{"compound": "β-Li3N", "space_group": "P63/mmc", "system": "+3% shear strain between [11-20] and [1-100]", "method": "DFT-HSE06", "avg. NN distance rNN [Å]": 2.027, "smallest first-neighbour distance of nitrogen [Å]": 2.004, "d_max from N to its first coordination shell [Å]": 2.353}
{"compound": "rhombohedral ordered Hg0.2Zn0.8S0.4Te0.6", "space_group": "R3m, No. 160", "system": "+1% equibiaxial strain in (0001), other strain components zero", "method": "DFT-r2SCAN", "avg. NN distance rNN [Å]": 2.502, "smallest first-neighbour distance of mercury [Å]": 2.775, "d_max from Hg to its first coordination shell [Å]": 2.779}
{"compound": "tetragonal Rb2VCl2Br4", "space_group": "I4/mmm, No. 139", "system": "magnetic moments in a 120° spiral", "method": "DFT-PBEsol", "avg. NN distance rNN [Å]": 2.656}
{"compound": "B2 CoGa", "space_group": "Pm-3m, No. 221", "system": "uniaxial strain ∥ [001]: +3.6%, transverse dimensions constant", "method": "DFT-r2SCAN", "avg. NN distance rNN [Å]": 2.493, "smallest first-neighbour distance of cobalt [Å]": 2.493, "d_max from Co to its first coordination shell [Å]": 2.493}
{"compound": "CaTiNb2O8", "space_group": "I-4m2", "system": "on the lattice of CaZrNb2O8", "method": "DFT-HSE06", "avg. NN distance rNN [Å]": 1.910, "average distance from the Ti site to its 8 nearest neighbors [Å]": 2.221}
{"compound": "rhombohedral ordered SnS1.5Se0.25Te0.25", "space_group": "R3m, No. 160", "system": "+3.6% shear deformation between [11-20] and [0001]", "method": "DFT-HSE06", "avg. NN distance rNN [Å]": 2.598, "smallest first-neighbour distance of tin [Å]": 2.554, "d_max from Sn to its first coordination shell [Å]": 2.881}
{"compound": "YNi2B2C", "space_group": "I4/mmm", "system": "+3% shear strain between [001] and [100]", "method": "DFT-r2SCAN", "avg. NN distance rNN [Å]": 1.851, "smallest first-neighbour distance of nickel [Å]": 2.066, "d_max from Ni to its first coordination shell [Å]": 2.089}
{"compound": "CoP2O6", "space_group": "P-31m", "system": "on the lattice of CoAs2O6", "method": "DFT-r2SCAN", "avg. NN distance rNN [Å]": 1.820, "average distance from the P site to its 6 nearest neighbors [Å]": 1.769}
{"compound": "trigonal PbGeSi", "space_group": "P-3m1, No. 164", "system": "with the lattice vectors of SnGeSi", "method": "DFT-r2SCAN", "avg. NN distance rNN [Å]": 2.479, "average distance from the Pb site to its 4 nearest neighbors [Å]": 2.816}
{"compound": "orthorhombic MnFe11Pt2Pd2", "space_group": "Amm2, No. 38", "system": "-2.4% equibiaxial strain in (100), other strain components zero", "method": "DFT-PBEsol", "avg. NN distance rNN [Å]": 2.480, "smallest first-neighbour distance of palladium [Å]": 2.490, "d_max from Pd to its first coordination shell [Å]": 2.631}
{"compound": "InGa3Sb2As2", "space_group": "P3m1", "system": "+3.6% uniaxial strain along [1-100], other dimensions held", "method": "DFT-r2SCAN", "avg. NN distance rNN [Å]": 2.593, "smallest first-neighbour distance of antimony [Å]": 2.645, "d_max from Sb to its first coordination shell [Å]": 2.758}
{"compound": "trigonal TiMnCrO6", "space_group": "P312, No. 149", "system": "+1.2% shear deformation between [0001] and [1-100]", "method": "DFT-r2SCAN", "remark": "not the ground state; doubtful: the cells may differ in a second way, such as a distortion that only some of them made, so their differences needn't come from the stated change", "avg. NN distance rNN [Å]": 1.875, "smallest first-neighbour distance of titanium [Å]": 1.920, "d_max from Ti to its first coordination shell [Å]": 2.081}
{"compound": "tetragonal Ba2CuO2ClBr", "space_group": "I4mm, No. 107", "system": "with the lattice vectors of Sr2CuO2ClBr", "method": "DFT-r2SCAN", "avg. NN distance rNN [Å]": 2.507, "average distance from the Ba site to its 4 nearest neighbors [Å]": 2.693}
{"compound": "tetragonal TiW2Ge2", "space_group": "P4/mbm, No. 127", "system": "with the lattice vectors of TiTa2Ge2", "method": "DFT-r2SCAN", "avg. NN distance rNN [Å]": 2.613, "average distance from the W site to its 6 nearest neighbors [Å]": 2.666}
{"compound": "trigonal Au4In3Sb3", "space_group": "P3m1, No. 156", "system": "+2% equibiaxial strain in (0001), other strain components zero", "method": "DFT-r2SCAN", "avg. NN distance rNN [Å]": 2.857, "smallest first-neighbour distance of gold [Å]": 2.798, "d_max from Au to its first coordination shell [Å]": 3.240}
{"compound": "monoclinic GaAsAl4N2P4", "space_group": "Cm, No. 8", "system": "with the lattice vectors of InGaAl4N2P4", "method": "DFT-HSE06", "avg. NN distance rNN [Å]": 2.051, "average distance from the As site to its 4 nearest neighbors [Å]": 2.404}
{"compound": "hexagonal Mg2Ni", "space_group": "P6222", "system": "+1.5% shear strain between [11-20] and [1-100]", "method": "DFT-r2SCAN", "avg. NN distance rNN [Å]": 2.615, "smallest first-neighbour distance of magnesium [Å]": 2.622, "d_max from Mg to its first coordination shell [Å]": 3.375}
{"compound": "tetragonal CrPd3", "space_group": "I4/mmm, No. 139", "system": "-2.4% equibiaxial strain in (001), other strain components zero", "method": "DFT-PBEsol", "avg. NN distance rNN [Å]": 2.653, "smallest first-neighbour distance of palladium [Å]": 2.653, "d_max from Pd to its first coordination shell [Å]": 2.690}
{"compound": "FeVSb2O8F2", "space_group": "P-1", "system": "on the lattice of FeVP2O8F2", "method": "DFT-PBEsol", "avg. NN distance rNN [Å]": 1.836, "average distance from the Sb site to its 4 nearest neighbors [Å]": 1.923}
{"compound": "trigonal Cr4ZrSe8", "space_group": "P-3m1, No. 164", "system": "+2.25% equibiaxial strain in (0001), other strain components zero", "method": "DFT-PBEsol", "avg. NN distance rNN [Å]": 2.535, "smallest first-neighbour distance of zirconium [Å]": 2.688, "d_max from Zr to its first coordination shell [Å]": 2.896}
{"compound": "1T-niobium disulphide", "system": "uniaxial strain ∥ [0001]: -1.5%, transverse dimensions constant", "method": "r2SCAN+D3(BJ)", "avg. NN distance rNN [Å]": 2.469, "smallest first-neighbour distance of niobium [Å]": 2.469, "d_max from Nb to its first coordination shell [Å]": 2.469}
{"compound": "hexagonal CoPb8", "space_group": "P-62m, No. 189", "system": "with the lattice vectors of CoIn8", "method": "DFT-PBEsol", "avg. NN distance rNN [Å]": 2.829, "average distance from the Pb site to the atoms in its nearest-neighbour shell [Å]": 3.075}
{"compound": "tetragonal La4O3", "space_group": "I4/mmm, No. 139", "system": "+1% equibiaxial strain in (001), other strain components zero", "method": "DFT-r2SCAN", "avg. NN distance rNN [Å]": 2.572, "smallest first-neighbour distance of lanthanum [Å]": 2.546, "d_max from La to its first coordination shell [Å]": 2.639}
{"compound": "cubic Ti3Cu", "space_group": "Pm-3m, No. 221", "system": "with the lattice vectors of Zr3Cu", "method": "DFT-r2SCAN", "avg. NN distance rNN [Å]": 3.042, "average distance from the Ti site to its 12 nearest neighbors [Å]": 3.042}
{"compound": "tetragonal iron hemiboride (Fe2B)", "space_group": "I4/mcm, No. 140", "system": "magnetic moments in a 120° spiral", "method": "DFT-PBEsol", "avg. NN distance rNN [Å]": 2.113}
{"compound": "In4GaSb2As3", "space_group": "Cm", "system": "+1% biaxial strain in the (100) plane, other dimensions held", "method": "DFT-r2SCAN", "avg. NN distance rNN [Å]": 2.627, "smallest first-neighbour distance of antimony [Å]": 2.674, "d_max from Sb to its first coordination shell [Å]": 2.846}
{"compound": "tetragonal Ce3Ni2B2N3", "space_group": "I4/mmm, No. 139", "system": "+1% equibiaxial strain in (001), other strain components zero", "method": "DFT-r2SCAN", "avg. NN distance rNN [Å]": 2.022, "smallest first-neighbour distance of nitrogen [Å]": 1.467, "d_max from N to its first coordination shell [Å]": 2.574}
{"compound": "monoclinic ordered Ge4BiAs0.5P1.5", "space_group": "Pm, No. 6", "system": "with the lattice vectors of Sn8Bi2AsP3", "method": "DFT-r2SCAN", "avg. NN distance rNN [Å]": 2.512, "average distance from the Ge site to the atoms in its nearest-neighbour shell [Å]": 2.906}
{"compound": "orthorhombic selenium(IV) oxide (SeO2)", "space_group": "P2_12_12_1, No. 19", "system": "+1.2% shear deformation between [100] and [001]", "method": "HSE06+D3", "avg. NN distance rNN [Å]": 1.669, "smallest first-neighbour distance of oxygen [Å]": 1.614, "d_max from O to its first coordination shell [Å]": 1.842}
{"compound": "HfZrSn2S4Se4", "space_group": "C2/m", "system": "on the lattice of HfZrTi2S4Se4", "method": "rev-vdW-DF2", "avg. NN distance rNN [Å]": 2.600, "average distance from the Sn site to its 6 nearest neighbors [Å]": 2.560}
{"compound": "monoclinic Si2GeC3", "space_group": "Cm, No. 8", "system": "+1.6% equibiaxial strain in (100), other strain components zero", "method": "DFT-r2SCAN", "avg. NN distance rNN [Å]": 1.910, "smallest first-neighbour distance of germanium [Å]": 1.957, "d_max from Ge to its first coordination shell [Å]": 1.991}
{"compound": "ZnNi5", "space_group": "Cmmm", "system": "+3% uniaxial strain along [100], other dimensions held", "method": "DFT-PBEsol", "avg. NN distance rNN [Å]": 2.452, "smallest first-neighbour distance of nickel [Å]": 2.433, "d_max from Ni to its first coordination shell [Å]": 2.535}